Computed values

At the PBE0-D3(BJ) on r2SCAN+rVV10 geometries level, one Ne atom in hydrogenated a-SiCN containing 21 atom % H (Si46N32C26H28 supercell) (most favorable site in one cell, center to nearest glass atom 2.35 Å before insertion, shortest contact after insertion 2.38 Å for Ne–H) (remark: not checked against measurements; the glass is a bond-switching model) shows a solution energy (relative to the free gas, negative if bound) of -0.04 eV.
At the rev-vdW-DF2 on r2SCAN+rVV10 geometries level, one Kr atom in a-SiBCN containing 8 at.% H (Si28B24N54C8H10 cell) (most favorable site in one cell, center to nearest glass atom 3.08 Å before insertion, shortest contact after insertion 3.08 Å for Kr–H) (remark: not checked against measurements; the glass is a bond-switching model) shows a solution energy (relative to the free gas, negative if bound) of -0.44 eV.
According to r2SCAN+rVV10 on rescaled r2SCAN geometries, Cl trapped at a vacancy of Al in IrAl (Pm-3m) (Cl next to 8 Ir and 6 Al, including the vacancy's formation, Cl taken from HCl with release of H2, removed Al referred to the pure element) (remark: not checked against measurements; the real crystal is probably full of vacancies, unlike this ideal one) has a solution energy E_sol excluding zero-point energy of 6.73 eV and a heat of solution with the ZPE correction calculated in r2SCAN of 6.72 eV.
According to PBE0-D3(BJ) on r2SCAN+rVV10 geometries, one Ne atom in borophosphosilicate glass (Si28B6P4O75, B:P:Si = 3:2:14) (most favorable site in one cell, center to nearest glass atom 3.09 Å before insertion, shortest contact after insertion 3.09 Å for Ne–O) (remark: not checked against measurements; the glass is a bond-switching model) has a solution energy (relative to the free gas, negative if bound) of -0.08 eV.